According to PBE0-D3(BJ)//ωB97X-D3(BJ), the gas-phase ion-pair formation e⁻ + AlF3(NHMe2) → AlF2(NHMe2)⁺ + F⁻ + e⁻ (remark: not checked against measurements) has a thermochemical threshold energy at 0 K of 9.77 eV. At the PBE0-D3(BJ)//ωB97X-D3(BJ) level, the gas-phase dissociative electron attachment e⁻ + ReF3 → ReF2 + F⁻ (remark: not checked against measurements) shows a thermochemical threshold energy at 0 K of 1.31 eV. According to CCSD(T)//ωB97X-D3(BJ), the gas-phase dissociative electron attachment e⁻ + SbH2(OMe) → SbH2 + OCH3⁻ (remark: not checked against measurements) has a thermochemical threshold energy at 0 K of 1.25 eV. According to PBE0-D3(BJ)//ωB97X-D3(BJ), the gas-phase dissociative ionization e⁻ + CF3OCF=CF2 → CF2CFO⁺ + CF3 + 2 e⁻ (parent molecule: perfluoro(methyl vinyl ether)) has a thermochemical threshold energy at 0 K of 11.85 eV. According to ωB97M-V//ωB97X-D3(BJ), the gas-phase dissociative electron attachment e⁻ + SiHMe(OEt)2 → SiMe(OEt)2 + H⁻ (remark: not checked against measurements) has a thermochemical threshold energy at 0 K of 3.34 eV. At the r2SCAN-D4//ωB97X-D3(BJ) level, the gas-phase dissociative ionization e⁻ + SiBr → Si⁺ + Br + 2 e⁻ (remark: not checked against measurements) shows a thermochemical threshold energy at 0 K of 12.14 eV. At the PBE0-D3(BJ)//ωB97X-D3(BJ) level, the gas-phase dissociative electron attachment e⁻ + SnCl3(OiPr) → SnCl3⁻ + OiPr (remark: not checked against measurements) shows a thermochemical threshold energy at 0 K of -1.03 eV. According to PBE0-D3(BJ)//ωB97X-D3(BJ), the gas-phase dissociative electron attachment e⁻ + Nb(NMe2)3 → Nb(NMe2)2 + NMe2⁻ (remark: not checked against measurements) has a thermochemical threshold energy at 0 K of 2.85 eV. At the r2SCAN-D4//ωB97X-D3(BJ) level, electron-impact cracking of MoO2Br gas to MoO2⁺ + Br + 2e⁻ (remark: not checked against measurements) shows a thermochemical threshold energy at 0 K of 12.68 eV. According to r2SCAN-D4//ωB97X-D3(BJ), the gas-phase dissociative electron attachment e⁻ + HfCp(OH)2 → HfCp(OH)⁻ + OH (remark: not checked against measurements) has a thermochemical threshold energy at 0 K of 5.28 eV. At the B2GP-PLYP-D3(BJ)//ωB97X-D3(BJ) level, the gas-phase dissociative ionization e⁻ + OsH2 → OsH⁺ + H + 2 e⁻ (remark: not checked against measurements) shows a thermochemical threshold energy at 0 K of 10.95 eV. At the CCSD(T)//ωB97X-D3(BJ) level, the gas-phase ion-pair formation e⁻ + NiI(NH2) → NiI⁺ + NH2⁻ + e⁻ (remark: not checked against measurements; a ground state's spin is unsure) shows a thermochemical threshold energy at 0 K of 10.88 eV.